[HISS] Yb-Ni-Cd compound YbNi₄Cd (space group F4̄3m, No. 216), -1% isotropic strain within the (111) plane: density of states within about 0.2 eV of the Fermi energy = 0.474 states/eV per atom, energy relative to the unstrained structure = 1.834 meV atom⁻¹, direction-averaged in-plane stress σip (positive for tension) = -2.236 GPa
[DFT-PBEsol] Ir-Zn-Ga compound Ir₃ZnGa₂ (space group P4/mmm, No. 123): density of states within about 0.2 eV of the Fermi energy = 0.177 states/eV per atom, G_Hill = 100.5 GPa, VRH Young's modulus = 265.2 GPa, elastic modulus C11 = 368.3 GPa, elastic modulus C12 = 187.9 GPa, elastic modulus C13 = 183.3 GPa